GdLu2H3O3 (I-4m2) was studied in HSE06, where its computed least direct gap equals 5.01 eV and its computed band gap with spin-orbit coupling equals 4.68 eV. Within r2SCAN+rVV10, GaMg₂N₄P (Pmn2₁) is found to have a shear modulus of 89 GPa and a Young's modulus of 229 GPa. CaO₉Si₄ (P321) was studied in HSE06, where its computed band gap equals 6.65 eV. Ti4Ru2RhBi2 (I4/mmm) was studied in r2SCAN, where its bulk modulus equals 65 GPa. Within r2SCAN+rVV10, CuNiSr (Imma) is found to have an energy of formation of 0.08 eV per atom. S₂Sb (P1̄) was studied in r2SCAN+rVV10, where its density equals 4.27 g/cm³ and its cohesive energy equals 3.23 eV/atom. Within r2SCAN+rVV10, the NiTe₃ (100) surface (P2/m) (without spin polarization) is found to have a surface energy of 0.31 J/m². The (110) surface of TiTaFeCoAs2 (P21/m) was studied in r2SCAN, where its work function equals 4.26 eV.